a mean-field microkinetic model on optB88-vdW//rev-vdW-DF2 (worse than guessing on published processes) run on thermal ALD recipe for Rh on Rh(111) (Rh(acac)3 dose, purge, Si2H6 dose, purge), doses: 10 Pa for 2 s then 100 Pa for 10 s, with 5 s purges, acac: acetylacetonate (remark: this model missed its lab check; the model has no sink for the precursor's carbon, so any that stays limits growth; no growth of Rh, with solid Si favoured; that may be false, as this functional puts deposition too far uphill; not yet steady) finished: net number of Rh atoms deposited per unit area per cycle at 100 °C = 0.00 atoms/nm²
a mean-field microkinetic model on r2SCAN+rVV10//rev-vdW-DF2 (worse than guessing on published processes) run on AB-type thermal ALD process (A = [RhCl(PF3)2]2, B = SiH3CH3) for RhSi on Si-terminated RhSi(011) in the MnP structure (lattice constants b < a < c), doses: 10 Pa for 2 s then 100 Pa for 10 s, with 5 s purges (remark: this model missed its lab check; growth from the precursor alone may be false; some by-products' volatility is assumed; saturation is unsure, as dense layers rebuild the surface; no growth of RhSi, with solid C favoured; that may be false, as this functional puts deposition too far uphill) finished: net number of Rh atoms deposited per unit area per cycle at 100 °C = 0.00 atoms/nm², net number of Si atoms deposited per unit area per cycle at 100 °C = 0.00 atoms/nm²